{"compound": "KPdIrF7", "space_group": "C2/c", "method": "r²SCAN", "D_calc [g/cm^3]": 4.74, "decomposition energy (negative if stable) [meV per atom]": 29, "cohesive energy Ec [eV/atom]": 3.73}
{"compound": "Mg2Zr6Pt", "space_group": "I4/mmm", "method": "PBE", "D_calc [g/cm^3]": 6.59, "decomposition energy (negative if stable) [meV per atom]": 47, "cohesive energy Ec [eV/atom]": 5.30, "electronic DOS g(EF) [per eV per atom]": 0.98}
{"compound": "Mg2Pb", "space_group": "Fm-3m", "measured": "density = 5.1 g/cm³ (antifluorite)", "method": "r²SCAN+rVV10", "D_calc [g/cm^3]": 5.39, "decomposition energy (negative if stable) [meV per atom]": -40, "cohesive energy Ec [eV/atom]": 2.40}
{"compound": "Rb3VF5", "space_group": "P4/mmm", "method": "r²SCAN+U", "D_calc [g/cm^3]": 4.00, "decomposition energy (negative if stable) [meV per atom]": 4}
{"compound": "CaBe2Si2", "space_group": "I4/mmm", "system": "non-spin-polarized", "method": "PBE", "D_calc [g/cm^3]": 2.52, "cohesive energy Ec [eV/atom]": 3.93, "electronic DOS g(EF) [per eV per atom]": 0.21}
{"compound": "CsCl2", "space_group": "I4/mmm", "method": "r²SCAN", "D_calc [g/cm^3]": 2.86, "decomposition energy (negative if stable) [meV per atom]": 11, "cohesive energy Ec [eV/atom]": 2.66}
{"compound": "CsTlAlF5", "space_group": "P-6m2", "method": "r²SCAN", "D_calc [g/cm^3]": 4.99, "decomposition energy (negative if stable) [meV per atom]": 41, "cohesive energy Ec [eV/atom]": 4.53}
{"compound": "CuAuSe4", "space_group": "P21/m", "method": "PBE", "D_calc [g/cm^3]": 6.88, "decomposition energy (negative if stable) [meV per atom]": -7, "cohesive energy Ec [eV/atom]": 2.93, "electronic DOS g(EF) [per eV per atom]": 0.02}
{"compound": "BiNiO3", "space_group": "R3c", "method": "r²SCAN+U", "D_calc [g/cm^3]": 9.04, "decomposition energy (negative if stable) [meV per atom]": 74, "electronic DOS g(EF) [per eV per atom]": 0.21}
{"compound": "Ba4Mg2Fe2O11", "space_group": "Amm2", "method": "r²SCAN", "D_calc [g/cm^3]": 5.83, "decomposition energy (negative if stable) [meV per atom]": 36, "cohesive energy Ec [eV/atom]": 5.16}
{"compound": "CsV2F6", "space_group": "Imma", "method": "r²SCAN", "D_calc [g/cm^3]": 4.03, "cohesive energy Ec [eV/atom]": 4.96, "electronic DOS g(EF) [per eV per atom]": 0.21}
{"compound": "TiVBr2Cl2", "space_group": "P2/m", "method": "r²SCAN+U+rVV10", "D_calc [g/cm^3]": 3.72}
{"compound": "Pa3Ni2S2", "space_group": "R-3m", "method": "r²SCAN", "D_calc [g/cm^3]": 10.65, "decomposition energy (negative if stable) [meV per atom]": 89, "cohesive energy Ec [eV/atom]": 5.97, "electronic DOS g(EF) [per eV per atom]": 1.57}
{"compound": "GaTeF7", "space_group": "P1", "method": "r²SCAN+rVV10", "D_calc [g/cm^3]": 4.69, "cohesive energy Ec [eV/atom]": 3.76}
{"compound": "KNaSi2O5", "space_group": "P21", "method": "r²SCAN", "D_calc [g/cm^3]": 2.50, "cohesive energy Ec [eV/atom]": 5.54}
{"compound": "YCrS3", "space_group": "Pnma", "method": "r²SCAN", "D_calc [g/cm^3]": 4.13, "decomposition energy (negative if stable) [meV per atom]": 19, "cohesive energy Ec [eV/atom]": 5.00}
{"compound": "Y2NCl3", "space_group": "C2/c", "method": "r²SCAN", "D_calc [g/cm^3]": 3.76, "decomposition energy (negative if stable) [meV per atom]": -27, "cohesive energy Ec [eV/atom]": 5.28}
{"compound": "Li4CrF7", "space_group": "F-43m", "method": "r²SCAN+U", "D_calc [g/cm^3]": 2.53, "decomposition energy (negative if stable) [meV per atom]": 25}
{"compound": "BiScSe3", "space_group": "C2/m", "method": "r²SCAN+rVV10", "D_calc [g/cm^3]": 5.92, "decomposition energy (negative if stable) [meV per atom]": 58, "cohesive energy Ec [eV/atom]": 4.12}
{"compound": "Na3BiO4", "space_group": "C2/c", "method": "PBE", "D_calc [g/cm^3]": 5.23, "decomposition energy (negative if stable) [meV per atom]": 9, "cohesive energy Ec [eV/atom]": 3.64}
{"compound": "NiFeOF3", "space_group": "P-421m", "method": "r²SCAN+U", "D_calc [g/cm^3]": 4.68, "decomposition energy (negative if stable) [meV per atom]": 43}
{"compound": "NaMgCoH6", "space_group": "F-43m", "method": "PBE", "D_calc [g/cm^3]": 2.57, "cohesive energy Ec [eV/atom]": 2.59}
{"compound": "Sr2ScAlO5", "space_group": "Ima2", "method": "r²SCAN", "D_calc [g/cm^3]": 4.39, "cohesive energy Ec [eV/atom]": 6.23}
{"compound": "Cs2KP", "space_group": "F-43m", "method": "r²SCAN", "D_calc [g/cm^3]": 3.69, "decomposition energy (negative if stable) [meV per atom]": 52, "cohesive energy Ec [eV/atom]": 1.67}